[r2SCAN+rVV10] RhNb5Te12 (C2/m): nearest neighbours (Rh–Te) = 2.71 Å, nearest neighbours (Nb–Te) = 2.75 Å
[r2SCAN+rVV10] PdO2 (R-3m): field gradient Vzz (O) = -5.57 ×10²¹ V/m², field gradient's asymmetry (O) = 0.00, quadrupole coupling size (O) = 3.45 MHz, highest NQR line (O) = 1.03 MHz